Calculated properties

Crystal, Symmetry, System, Functional, Result
Cr2CdSi2O8, P-3c1, -, DFT-r2SCAN, maximum site-projected spin moment 2.800 Bohr magnetons
MoPb3O6, C2/m, "(001)-plane biaxial strain: -3%, cell clamped out of plane", WC, hole effective mass (harmonic mean over directions) 0.550 m_e